Calculated properties

* TaNbS₅ [No. 25]: PBEsol (remark: doubtful: it relaxed to a cell whose proportions differ from the given one's by over 8%) effective mass of electrons 0.75 m0
* Fe₅Ni [No. 65], +4.5% shear deformation between [100] and [010]: PET-OMat-S (machine-learned potential) elastic strain energy 3.023 meV per atom, τ 1.873 GPa
* InGaScAlSe₆ [No. 146]: SevenNet-0 (machine-learned potential) E_form -0.79 eV per atom
* rock-salt GeC, +3% (001) biaxial strain: GFN1-xTB (tight binding) average volume per atom 11.1 Å³/atom
* Sn₃SeTe₂ [No. 164], +2.4% (0001) biaxial strain, out-of-plane dimension fixed: PET-OMAD-S (machine-learned potential) (remark: without LO-TO splitting) highest-frequency Γ mode without LO–TO splitting 126 1/cm
* CrMoN₂ [No. 164], -1% (0001) biaxial strain: PBEsol average volume per atom 8.7 Å³/atom
* Mo2Co [Fm-3m], at 3 GPa: SevenNet-0 (machine-learned potential) average volume per atom 15.4 Å³/atom
* MgAg₂ [No. 63]: WC (remark: doubtful: it relaxed to a cell whose proportions differ from the given one's by over 8%) softest optical mode frequency at q = 0 (negative if unstable) 25.77 1/cm
* PtPdSe₄ [No. 14]: rev-vdW-DF2 (remark: doubtful) b 7.784 Å
* Ti₃N₂O₃ [No. 36]: PBEsol a 3.736 Å, b 9.811 Å, lattice constant c 9.915 Å, mass density 4.013 g/cm³, mean distance to the closest neighbouring atom 1.920 Å
* Hf5C2N3 [R-3m], +2.4% biaxial strain in the (0001) plane: PW91 D(E) averaged from about 0.2 eV below to about 0.2 eV above EF 0.234 states/eV per atom
* GaAl₅P₃As₃ [No. 8]: PBE average volume per atom 22.2 Å³/atom
* bornhardtite (Co₃Se₄): PBE mass density 6.863 g/cm³, mean distance to the closest neighbouring atom 2.296 Å, a 9.843 Å, mean bond length between the Se site and its 4 nearest neighbours 2.357 Å [experiment: density 6.17 g/cm³ (bornhardtite)]
* AlAsO4 [P3221]: r2SCAN+rVV10 computed lowest direct bandgap 4.405 eV
* TiTaNbCo₉ [No. 99]: MACE-MPA-0 (machine-learned potential) compression modulus 216 GPa
* Hf₂ZrS₆ [No. 164]: PBE (remark: doubtful: it includes the strain energy of another functional's geometry) E_form -1.63 eV per atom